We ran PW6B95-D3(BJ)//ωB97X-D3(BJ) on the gas-phase protolysis Pt(CH3)(cod)Cl + HCl → Pt(cod)Cl2 + CH4 (cod: 1,5-cyclooctadiene) (remark: the same calculation in ωB97M-V missed its lab check on activation energies) and found that its 298 K activation enthalpy for the singlet channel measured from the separated-reactant asymptote is 79.2 kJ mol⁻¹.

We ran rev-vdW-DF2 on CH₃* on Al₃Ti(110) (Al-terminated) with 12.1 C per nm² pre-adsorbed (slab area 1.4 × 10⁻¹⁴ cm² per cell) (remark: the surface itself rearranges; the layer rearranges into a lower form than its reference; the search may have missed a lower arrangement of the layer; may include a further rebuilding of the surface) and found that its shortest C–Al bond length between adsorbate and surface is 2.06 Å and its r_max(C–H), adsorbate-internal bonds is 1.11 Å.